Calculated properties

Within transition-state theory on HSE06-D3(BJ)//r2SCAN+rVV10, SiH3Cl adsorbed on bare Si0.5Ge0.5(100), with buckled dimers (p(2×2)) (1.22 nm² cell, gas at 10 Pa) (remark: not checked against measurements; one random arrangement of the alloy) is found to have a log10 of the equilibrium fractional coverage by the intact molecule, ignoring reactions (250 °C) of -6.0. H2O adsorbed on a full inhibitor layer of trichloro(propyl)silane (bound by Si(nPr)Cl3 + H* → SiC3H7Cl2* + HCl; 2.6 per nm²) on non-crystalline Si3N4 with 4.3 surface NH2 and 4.3 surface NH per square nanometer (1.16 nm² cell, gas at 10 Pa) was studied in transition-state theory on ωB97M-V//r2SCAN+rVV10 (remark: r2SCAN+rVV10 missed its lab check on layers' densities and losses; one patch of a glass that a learned potential made; the slab has a lower form), where its log10 of the equilibrium fractional coverage by the intact molecule, ignoring reactions (250 °C) equals -7.8.